1. Nb2Ru3Sn2 (No. 160): PET-OMAD-S (machine-learned potential) bulk modulus 193 GPa
2. NiAgRh3 (No. 8): MACE-MPA-0 (machine-learned potential) bulk modulus 186 GPa